Computed values

MoO(PO4) (space group P4/n) by r2SCAN+U+rVV10 -> rms displacement at 298 K (Mo, c) 0.073 Å, rms displacement at 298 K (Mo, perpendicular to c) 0.057 Å, rms displacement at 298 K (P, c) 0.078 Å, rms displacement at 298 K (P, perpendicular to c) 0.058 Å, rms displacement at 298 K (O, c) 0.094 Å, rms displacement at 298 K (O, perpendicular to c) 0.085 Å
SrBiO2Cl (space group Cmcm) by r2SCAN meta-GGA -> rms displacement at 298 K (O, a) 0.094 Å, rms displacement at 298 K (O, b) 0.123 Å, rms displacement at 298 K (O, c) 0.089 Å, rms displacement at 298 K (Cl, a) 0.157 Å, rms displacement at 298 K (Cl, b) 0.143 Å, rms displacement at 298 K (Cl, c) 0.138 Å